interstitial H at the Σ3 (111)[1-10] symmetric tilt grain boundary in CsCl-type RuAl, 6.49 solute atoms per nm² | DFT-r2SCAN | closest H-Ru approach 1.68 Å | closest H-Al approach 1.91 Å | q_Bader(H solute) -0.52 e | expansion normal to the boundary relative to the clean boundary 0.14 Å